Simulation summary

clean Si(001)-2×1, strained by −1.5% in its plane, neutral Pb atom on Si's site, 2.29 nm² cell
functional: r²SCAN+rVV10
remark: this method missed its lab check
segregation energy from the ninth to the sixth atomic layer, negative if favourable: -0.03 eV